Crystal & Space group & Functional & Remark & Frequency of the lowest Γ-point optical mode (negative values denote imaginary frequencies) [cm⁻¹] \\
\hline
SrIn$_{8}$ intermetallic & I4/mmm & PET-OMAD-S (machine-learned potential) & doubtful: it relaxed to a cell whose proportions differ from the given one's by over 8% & 43.15 \\
NbRuGe (niobium ruthenium germanide) & P$\bar{6}$m2 & PET-MAD-S 1.6 (machine-learned potential) & - & 77.60 \\
ordered MgSe$_{0.5}$Te$_{0.5}$ & R$\bar{3}$m & PBEsol & - & 79.03 \\
RuNi$_{4}$Al$_{5}$ intermetallic & P4/mmm & MACE-MPA-0 (machine-learned potential) & - & 85.05 \\
RhCo intermetallic & P4mm & PET-OMat-S (machine-learned potential) & - & 97.54 \\
Ir3Cu4Al3 & P2/m & PBEsol & - & 73.14 \\
Pd2Ni3GeSi3 & Amm2 & PET-OMat-S (machine-learned potential) & - & 89.57 \\
SrMgAu$_{5}$ intermetallic & I$\bar{4}$m2 & PBEsol & - & 51.43 \\
ordered In$_{0.25}$Al$_{0.75}$As$_{0.25}$Sb$_{0.75}$ & Cm & PET-OMAD-S (machine-learned potential) & - & 35.39 \\
BaCa$_{3}$Pd intermetallic & I4mm & PET-OMat-S (machine-learned potential) & - & 55.38 \\
MgAuIn intermetallic & F$\bar{4}$3m & PBEsol & - & 128.6 \\
Fe5Ni6Ge & Immm & PBEsol & - & 125.9 \\
CaRuB (calcium ruthenium boride) & P4/nmm & PET-OMat-S (machine-learned potential) & - & 100.6 \\
O1 Sb1 Y1 Zn1 & P4/nmm & MACE-MPA-0 (machine-learned potential) & - & 41.50 \\
NbW$_{2}$Mo$_{3}$ intermetallic & Cmmm & PBEsol & - & 148.0 \\
La$_{3}$In$_{2}$ intermetallic & Immm & MACE-MPA-0 (machine-learned potential) & - & 21.37 \\